Calculated properties

[HSE] BiSbSeTe2 (space group #12) (remark: doubtful: the gap is so narrow that the bands may be crossed or inverted): calculated energy gap = 0.1 eV
[HSE06@PBE] CdGeI4 (space group #6) (remark: doubtful: the step to a band edge, which was taken from another method's bands, may not hold here): calculated energy gap = 2.6 eV
[GGA-PBE] AlIn5PNAs3Sb (space group P1): calculated energy gap = 0.0 eV
[LDA] (001)-oriented wolframite-type ScTaO4 surface, 7.6 Å slab: calculated energy gap = 2.9 eV
[HSE] TiSnSiO6 (space group #1): calculated energy gap = 5.2 eV
[GGA-PBE] fluorite CdF2 (space group #225): calculated energy gap = 2.9 eV [expt.: band gap 8.0 eV (approximate value)]
[GGA-PBEsol] LiAg2Cd (space group #225): calculated energy gap = 0.0 eV
[HSE06@PBE] CaZn2As2 (space group P-3m1), (10-11) surface, 9.7 Å film: calculated energy gap = 1.5 eV
[LDA] (11-20)-oriented Hg2STe surface (space group #160), 8.8 Å slab: calculated energy gap = 0.7 eV
[GGA-PBE] (101)-oriented TiSb2 surface (space group #140), 11.0 Å slab: calculated energy gap = 0.0 eV
[HSE] (11-20)-oriented Sn2GeSTe2 surface (space group #156), 6.3 Å slab: calculated energy gap = 0.7 eV
[HSE06@PBE] LuGaAl2O6 (space group #146): calculated energy gap = 6.4 eV
[GGA-PBE] MgIn2S4 (space group #227): calculated energy gap = 1.8 eV
[PBE0@PBE] (11-20)-oriented In2AsP surface (space group #156), 6.3 Å slab: calculated energy gap = 2.4 eV
[r²SCAN+D3(BJ)] WMoS2Te2 (space group #8), 2D form, 1 monolayer: calculated energy gap = 1.2 eV
[HSE06@PBE] (110)-oriented CsKO surface (space group #216), 11.7 Å slab: calculated energy gap = 2.3 eV
[rSCAN] TaS2 (space group R-3m), sheet, 1 layer: calculated energy gap = 0.0 eV
[GGA-PBE] (110)-oriented chalcopyrite ZnSnP2 surface, 4.0 Å slab: calculated energy gap = 1.2 eV [expt.: bulk ZnSnP2 (chalcopyrite, I-42d): band gap 1.66 eV (at Γ)]
[HSE] GeSi3 (space group Cmcm): calculated energy gap = 1.1 eV
[HSE06@PBE] Ag5PS4I2 (space group #38): calculated energy gap = 2.1 eV
[LDA] MoSiC2 (space group #156): calculated energy gap = 0.0 eV
[optB88-vdW] AgZn2InSe4 (space group #42): calculated energy gap = 0.4 eV
[revTPSS] (11-20)-oriented CdSnMoO6 surface (space group #149), 8.0 Å slab: calculated energy gap = 1.7 eV
[HSEsol] (10-10)-oriented wurtzite SiC surface, 10.7 Å thick hydrogen-passivated film: calculated energy gap = 3.7 eV [expt.: bulk SiC (2H, P63mc): band gap 3.2 eV]